Calculated properties

[r²SCAN] cubic NbIr₇ (#225) (remark: metallic, and in good metals electrons carry most of the heat): carrier thermal conductivity at 300 K according to the Wiedemann–Franz law = 64 W/(m K), B/G = 1.57, longitudinal sound velocity = 5.64 km s⁻¹, sound velocity vT (shear mode) = 3.31 km s⁻¹, mean acoustic wave velocity = 3.67 km s⁻¹, Debye temp. = 448 K, κ_min = 1.1 W/(m K)
[r²SCAN] trigonal YSc₃C₂Te₂ (#156) (remark: metallic, and in good metals electrons carry most of the heat): carrier thermal conductivity at 300 K according to the Wiedemann–Franz law = 12 W/(m K), B/G = 1.59, longitudinal sound velocity = 5.89 km s⁻¹, sound velocity vT (shear mode) = 3.44 km s⁻¹, mean acoustic wave velocity = 3.82 km s⁻¹, Debye temp. = 424 K, κ_min = 0.99 W/(m K)